Simulation summary

formula; case; theory; remark; Ru 3d5/2 binding energy shift relative to the substrate peak [eV]
bare (110) face of RuAl; "surface Ru atom (bonded to 6 Al and 4 Ru, and to O of the adsorbate; 0.1 Å above the adsorbate-free surface's top heavy atom) beside intact adsorbed iPrOH, adsorbed at an areal density of 1.00/nm²"; RPBE ΔSCF on r2SCAN+rVV10 geometries; its lab check passed, but had no case like this; 0.10